DFT results

HSE gives MoW3Se4Te4 [Pmm2, orthorhombic] (-3% [001] uniaxial strain, lateral dimensions fixed) a calculated smallest direct gap of 1.323 eV.
PET-MAD-S 1.6 (machine-learned potential) predicts that Au4NF [I-4m2, tetragonal] has a formation energy per atom of 0.38 eV per atom.
Measurements on unstrained CdS (P63mc) find a band gap of 2.4 eV (bulk). r²SCAN predicts that greenockite (cadmium sulfide) ((10-10)-plane biaxial strain: +1%) has a calculated smallest direct gap of 1.447 eV.
GFN1-xTB (tight binding) predicts that Al2Ga4P5Sb [Pm, monoclinic] has a minimum optical phonon frequency ω_min at the Γ point (imaginary modes negative) of 34.02 cm-1.
GGA-PBEsol gives Ga3P2As [I-4m2, tetragonal] (lattice parameters set to In3P2As values) (remark: doubtful) an elastic modulus C44 of 35.29 GPa, a ν (Hill average) of -0.010, a longitudinal wave velocity of the polycrystalline aggregate of 4.203 km/s, a polycrystalline shear wave velocity of 2.987 km/s and an elastic Debye temperature θD of 324.0 K.
GGA-PBEsol gives cobalt ferrite [Fd-3m, cubic] (under an applied pressure of 20 GPa) a density of states N(E) averaged over approximately EF ± 0.4 eV of 0.772 states/eV per atom, a spin polarization ratio near the Fermi energy of -85.29 % and a largest on-site spin moment of 2.075 μ_B.
GGA-PBE gives ReO3-type tungsten trioxide ((001)-plane biaxial strain: +1%) a total energy per atom referenced to zero strain of 4.874 meV/atom and a mean in-plane stress σ∥ (positive = tensile) of 6.159 GPa.
vdW-DF-cx predicts that Sc2V2NiCu [P4/mmm] has a density of states N(E) averaged over approximately EF ± 0.2 eV of 0.912 states/eV per atom.
GGA-PBEsol gives ZnHgSSe [R3m, rhombohedral] ((0001)-plane biaxial strain: -1%) a total energy per atom referenced to zero strain of 1.467 meV/atom and a mean in-plane stress σ∥ (positive = tensile) of -0.998 GPa.
HSE06@PBE gives lead zirconate [Amm2, orthorhombic] ((100)-plane biaxial strain: +3%) a calculated Eg of 3.67 eV.
PBE0@PBE gives GeBi2Sb2Te7 [P3m1, trigonal] ((0001)-plane biaxial strain: -0.8%) (remark: doubtful: the step to a band edge, which was taken from another method's bands, may not hold here) a calculated Eg of 0.94 eV.
GGA-PBEsol gives HgInGaSe4 [Aem2] (at 1 GPa) a lattice parameter along the a axis of 8.002 Å, a unit cell dimension b of 7.918 Å, a cell length c of 11.40 Å, a volumetric mass density of 6.446 g/cc, a ⟨dNN⟩ of 2.486 Å and a min. Se–1NN distance of 2.396 Å.
AM05 gives RuNiSi4 [P4/mmm] a formation energy per atom of -0.45 eV per atom.
PET-MAD-S 1.6 (machine-learned potential) predicts that B2 PdCa has a GH of 23.87 GPa, an E_VRH of 63.57 GPa, an elastic modulus C11 of 91.82 GPa, an elastic modulus C12 of 48.59 GPa, an elastic modulus C44 of 25.50 GPa and a ν (Hill average) of 0.332.
LDA (VWN) predicts that lanthanum scandate [P3m1, trigonal] has an electron effective mass of 1.03 m₀.
LDA predicts that Ag2Li [P2/m, monoclinic] (+1% [010] uniaxial strain) (remark: without LO-TO splitting) has a highest-frequency Γ mode without LO–TO splitting of 383 cm-1.
GGA-PBE predicts that TiHfPb2O6 [P4/mmm, tetragonal] has a V/N of 13.4 Å³/atom.
GGA-PBE gives Sn3Ge3As8 [R3, rhombohedral] a lattice parameter along the a axis of 12.70 Å, a cell length c of 7.854 Å, a volumetric mass density of 5.332 g/cc, a ⟨dNN⟩ of 2.546 Å, a min. Ge–1NN distance of 2.489 Å and a longest Ge bond length in the first coordination shell of 2.545 Å.
GGA-PBE gives AuBO2 [P3m1, trigonal] a calculated Eg of 0.00 eV.
EAM (force field) predicts that MoAl7 [Pm-3, cubic] has a minimum optical phonon frequency ω_min at the Γ point (imaginary modes negative) of 100.9 cm-1.
GGA-PBE gives Al2NP [P3m1] (-0.75% biaxial strain in the (10-10) plane) a V/N of 15.1 Å³/atom.
MACE-MPA-0 (machine-learned potential) gives TiW2ZrSi4 [Pm, monoclinic] ((001)-plane biaxial strain: -1.5%) (remark: doubtful: it relaxed to a cell whose proportions differ from the given one's by over 8%) a V/N of 14.8 Å³/atom.
GGA-PBEsol predicts that Ti2PbCaO6 [Pmm2, orthorhombic] has a calculated smallest direct gap of 2.584 eV.
GGA-PBE gives H3AlO3 [P212121] (+2% biaxial strain in the (001) plane, other dimensions held) an electron effective mass of 0.41 m₀.
r²SCAN gives SnSiC2 [P3m1] an electron effective mass of 0.40 m₀.
GGA-PBE predicts that AgLiNa6S4 [C2/m, monoclinic] has a formation energy per atom of -1.03 eV per atom.
AM05+SOC gives fluorite-type cobalt disilicide a density of states N(E) averaged over approximately EF ± 0.2 eV of 0.339 states/eV per atom and a ⟨vF⟩ of 7.601 10⁵ m/s.
MACE-MPA-0 (machine-learned potential) gives GeP2Se4 [I-4m2] a formation energy per atom of 0.10 eV per atom.
HSE06@PBE gives HfSiC2 [R3m, rhombohedral] a calculated Eg of 2.08 eV.
GGA-PBEsol gives copper indium oxide [P6_3/mmc, hexagonal] (lattice parameters set to CuGaO2 values) a minimum optical phonon frequency ω_min at the Γ point (imaginary modes negative) of -44.40 cm-1, an orientationally averaged electronic relative permittivity εr,∞ of 5.778 and an isotropically averaged refractive index n(λ → ∞) of 2.404.
SevenNet-l3i5 (machine-learned potential) predicts that ZrAl4C4 [P-3m1, trigonal] has a V/N of 12.0 Å³/atom.
GGA-PBE predicts that PtCu2Al [C2/m] (+2% uniaxial strain along [100]) has a V/N of 13.6 Å³/atom.